The (0 0 1) surface plane of orthorhombic Cr3V [Cmcm, #63] (film thickness 4.0 Å) was studied in DFT-PBEsol, where its surface energy equals 3.41 J/m².
Within HSEsol, the (11-20) surface plane of hexagonal CuCoRu2 [P-6m2, #187] (film thickness 3.9 Å) (remark: doubtful: it includes the strain energy of another functional's geometry) is found to have a surface energy of 2.26 J/m².
The (0 1 0) surface plane of monoclinic Al2Ga3P4Sb [Cm, #8] (film thickness 5.9 Å) was studied in PET-MAD-S 1.6 (machine-learned potential), where its surface energy equals 0.85 J/m².
Within DFT-r2SCAN, the (0 0 1) surface plane of orthorhombic PdCaAs2 [Cmcm, #63] (film thickness 6.9 Å) is found to have a surface energy of 0.55 J/m².
Within DFT-HSE06, the (0 1 0) surface plane of monoclinic CrNa2F4 [P21/c, #14] (film thickness 4.7 Å) is found to have a surface energy of 0.29 J/m².
The (10-10) surface plane of rhombohedral CoW [R-3m, #166] (film thickness 6.2 Å) was studied in MACE-MPA-0 (machine-learned potential), where its surface energy equals 2.37 J/m².
The (1 0 0) surface plane of tetragonal AgVZr [P4/nmm, #129] (film thickness 10.7 Å) was studied in PET-OMat-S (machine-learned potential), where its surface energy equals 1.53 J/m².
The (11-20) surface plane of rhombohedral InAsF6 [R-3, #148] (film thickness 3.8 Å) was studied in DFT-PBEsol, where its surface energy equals 0.07 J/m².